cubic Sc₄C₃ in I4̄3d, -1.6% biaxial strain in the (110) plane by HSE06 hybrid DFT → computed smallest valence-to-conduction band gap at the same k-point 0.932 eV, elastic strain energy 5.574 meV atom⁻¹, mean biaxial stress (tension positive) -4.200 GPa
trigonal Mg₅SnS₄Te₂ in P3m1 by DFT-LDA → computed smallest valence-to-conduction band gap at the same k-point 1.087 eV
Mg4Sn3GeAs8 in P1, +2% uniaxial strain along [001] by HSE06 hybrid DFT → computed smallest valence-to-conduction band gap at the same k-point 1.325 eV, elastic strain energy 2.018 meV atom⁻¹, longitudinal stress in uniaxial tension (+) or compression (−) 1.289 GPa
monoclinic InGaAlTe₃ in Cm by HSE06+D3(BJ) → computed smallest valence-to-conduction band gap at the same k-point 1.866 eV
trigonal MgHg₂Zn₃Te₆ in P3m1, -1.2% biaxial strain in the (10-10) plane by HSE06 hybrid DFT → computed smallest valence-to-conduction band gap at the same k-point 1.148 eV, directional harmonic mean hole mass ⟨1/m_h*⟩⁻¹ 0.253 m0, elastic strain energy 2.307 meV atom⁻¹, mean biaxial stress (tension positive) -0.921 GPa
rhombohedral Mg₂InSbO₆ in R3, -2% uniaxial strain along [0001] by r2SCAN meta-GGA → computed smallest valence-to-conduction band gap at the same k-point 3.244 eV
orthorhombic Cd₃STe₂ in Imm2, -3% biaxial strain in the (001) plane by DFT-LDA → computed smallest valence-to-conduction band gap at the same k-point 0.370 eV
Bi2Si2O7 in C2/m, +1% biaxial strain in the (001) plane by evGW0@r2SCAN → computed smallest valence-to-conduction band gap at the same k-point 3.957 eV
cubic CaY₂O₄ in Fd3̄m, on the lattice of CaLa2O4 by HSE06 hybrid DFT → computed smallest valence-to-conduction band gap at the same k-point 5.077 eV
CsAsCl6 in F-43m by r2SCAN meta-GGA → computed smallest valence-to-conduction band gap at the same k-point 1.339 eV
triclinic C₇H₇NO₃S in P1̄ by SCAN0 → computed smallest valence-to-conduction band gap at the same k-point 3.961 eV
tetragonal RbCl₂ in I4/mmm, +3% biaxial strain in the (110) plane, other dimensions held by GGA-PBEsol → computed smallest valence-to-conduction band gap at the same k-point 2.706 eV
monoclinic Sn₂H₂Cl₄ in P2₁/c by TASK → computed smallest valence-to-conduction band gap at the same k-point 4.314 eV
tetragonal Hg₂Cd₅S₇ in I4̄m2 by HSE06 hybrid DFT → computed smallest valence-to-conduction band gap at the same k-point 1.405 eV, directional harmonic mean hole mass ⟨1/m_h*⟩⁻¹ 0.408 m0, polycrystalline shear modulus in the Voigt-Reuss-Hill approximation 18.61 GPa, Hill-averaged Young's modulus 50.55 GPa, single-crystal elastic constant C11 90.45 GPa, single-crystal elastic constant C12 35.22 GPa
trigonal Bi₂Se₃ in P31c, +2% biaxial strain in the (10-10) plane, other dimensions held by revM06 → computed smallest valence-to-conduction band gap at the same k-point 2.785 eV; vs experiment: unstrained Bi2Se3 (tetradymite type, R-3m): band gap = 0.28 eV
cubic La₂Zr₂S₇ in Fd3̄m by GGA-PBEsol → computed smallest valence-to-conduction band gap at the same k-point 1.276 eV